DFT results

r2SCAN meta-GGA run on Ta4FeNi (space group I422) finished: nearest neighbours (Fe–Ni) = 2.48 Å, nearest neighbours (Ta–Fe) = 2.60 Å
r2SCAN meta-GGA run on alpha-ZrSi (space group Pnma) finished: field gradient Vzz (Zr) = -1.46 ×10²¹ V/m², field gradient's asymmetry (Zr) = 0.18, quadrupole coupling size (Zr) = 6.20 MHz, highest NQR line (Zr) = 1.85 MHz, field gradient Vzz (Si) = -1.95 ×10²¹ V/m², field gradient's asymmetry (Si) = 0.03
r2SCAN meta-GGA run on La2PdCu (space group P21/m) finished: bulk modulus = 58 GPa
r2SCAN meta-GGA run on Ba6AgZn5 (space group Cmmm) finished: absorption of a small sphere in water (400 to 700 nm) = 36 μm²/μm³, absorption of a small sphere in water (700 to 1350 nm) = 8.9 μm²/μm³
r2SCAN meta-GGA run on CaScNi2Ga (space group Imm2) finished: unscreened plasma energy of free electrons = 4.09 eV, least unscreened plasma energy over polarisations = 2.64 eV, lowest plasmon = 13.10 eV, plasmonic quality −ε1/ε2 at 633 nm = 0.21, sunlight absorbed by an opaque piece = 41 %, daylight through a 10 nm film = 28 %
r²SCAN+U run on AcMnO4 (space group I4_1/amd) finished: distance to the next valence band of its spin = 0.21 eV
r2SCAN meta-GGA run on U2Pt2In (space group P4/mbm) finished: volume = 22.6 Å³/atom
r2SCAN meta-GGA run on CaAl2Ge2 (space group P63/mmc) finished: mean Bader basin volume (Ca) = 14.8 Å³, mean Bader basin volume (Al) = 9.1 Å³, mean Bader basin volume (Ge) = 37.7 Å³